Simulation summary

Task: estimate the r2SCAN meta-GGA result for AgO in No. 14.
Answer: mean atoms-in-molecules (AIM) charge on Ag 0.91 e and mean atoms-in-molecules (AIM) charge on O -0.91 e